Computed values

Q: What does r2SCAN give for CuMg2Zn3 (R-3m, no. 166)?
A: The states at the Fermi level per eV per atom of its element (Cu 3d) is 0.053 and the states at the Fermi level per eV per atom of its element (Zn 3d) is 0.006.